Calculated properties

Compound; Space group; Method; Result
tetragonal La2Pd3PtAs4; P-4m2, No. 115; r2SCAN meta-GGA; electronic DOS at the Fermi energy 0.32 per eV per atom
monoclinic C5H5BrN2; P21/c, No. 14; r2SCAN+rVV10 shifted to the HSE06 gap; "direct optical absorption onset E_onset at 1 μm⁻¹ 4.16 eV; theoretical excess of the optical onset over the energy gap 0.03 eV; direct optical absorption onset E_onset at 10 μm⁻¹ 4.20 eV; direct absorption coefficient at 589 nm 0.00 per μm; photovoltaic efficiency limit of a 0.5 μm film from direct optical transitions 0.0 %"